Computed values

| compound | symmetry | case | method | remark | result |
|---|---|---|---|---|---|
| Si(110) covered by a monolayer of hydrogen (one atom bound to each uppermost Si) | - | reaction Si-H* + AsH3 → Si-AsH2* + H2, 10 Pa gas pressure, 1.25 nm² cell | transition-state theory on HSE06-D3(BJ)//r2SCAN+rVV10 | r2SCAN+rVV10 missed its lab check on sticking probabilities | log10 of the net rate per site in s⁻¹ at 150 °C, ignoring competing reactions -20.3; log10 of the net rate per site in s⁻¹ at 250 °C, ignoring competing reactions -16.1; log10 of the net rate per site in s⁻¹ at 350 °C, ignoring competing reactions -13.2; log10 of the net rate per site in s⁻¹ at 450 °C, ignoring competing reactions -11.1 |
| Ru growth on Ru(0001) by thermal ALD with sequential pulses of Ru(η6-ethylbenzene)(η4-1,3-cyclohexadiene) and O2 | - | doses: 10 Pa for 2 s then 100 Pa for 10 s, with 5 s purges, PhEt: ethylbenzene, chd: 1,3-cyclohexadiene | a mean-field microkinetic model on optB88-vdW//rev-vdW-DF2 (worse than guessing on published processes) | this model missed its lab check; the model has no sink for the precursor's carbon, so any that stays limits growth; self-limited growth, with solid RuO2 favoured | net per-cycle Ru growth at 300 °C 2.5 atoms/nm² |
| polar orthorhombic (Pca21) Hf0.5Zr0.5O2 with Gd on 12.5% of the cation sites and Ta on 12.5% of the cation sites | - | stress-free, one quasi-random Hf12Zr12Gd4Ta4O64 cell, uniform polarization reversal with the polar and spacer layers swapping roles | HSE06 on r2SCAN+rVV10 geometries | not checked against measurements; may be too low, as this method's own top may lie elsewhere; another path to the same state is lower | energy barrier to polarisation reversal, ΔE_b 22.9 meV per formula unit |
| one Pt atom on defect-free freestanding single-layer 1T-HfSe2 | - | - | HSE06+rVV10 on r2SCAN+rVV10 geometries | not checked against measurements | permeation barrier across the sheet, referenced to the landing site 1.43 eV |
| anatase TiO2 supercell of 8 formula units with 2 Ti replaced by La and 1 O vacancy | - | most stable arrangement identified, P1 cell fully relaxed at 0 GPa, ideal anatase axis convention with a ≤ b | GGA-PBEsol | the same calculation in PBEsol on the r2SCAN+rVV10 structure missed its lab check; the anatase cell is probably only metastable; the anatase cell is partly reconstructed | optical dielectric constant along the a axis 5.19; ε_∞ along b 4.77; high-frequency relative permittivity parallel to the c axis 4.90 |
| amorphous In-Ga oxide (In:Ga = 1:1) | - | O atom (bonded to 2 In and 1 Ga; 2.67 Å from the defect) at interstitial H (charge +1; as a hydroxyl; nearest metals Ga at 2.4 Å, In at 2.6 Å, In at 2.6 Å, In at 2.9 Å and In at 3.2 Å) | LAK on r2SCAN geometries | such values missed their lab check; a learned potential made the glass | C_Q(¹⁷O) 5.94 MHz |
| the gas-phase reaction HfCl4 + Si(CH3)(OSiH3)3 → Hf(CH3)Cl3 + SiCl(OSiH3)3 | - | second reactant: a molecular model of a methyl; surface modeled: a low-k organosilicate | PBE0-D3(BJ)//ωB97X-D3(BJ) | not checked against measurements; another of the model's groups binds in the highest saddle, which may lie too low | ΔH‡(298 K) relative to separated reactants on the singlet surface 123.6 kJ/mol |
| TiPt8 | I4/mmm | - | RPBE | not checked against measurements | electron-phonon coupling strength λ 0.345; λ_tr along the a axis 0.365; c-axis transport electron–phonon coupling constant 0.375; ω_ln (log-averaged phonon frequency) 11.7 meV |